Simulation summary

Formula, Symmetry, Theory, D(E) averaged from about 0.4 eV below to about 0.4 eV above E_F [states/eV per atom]
CoNi3Si8, "Cmmm, orthorhombic", rev-vdW-DF2, 0.200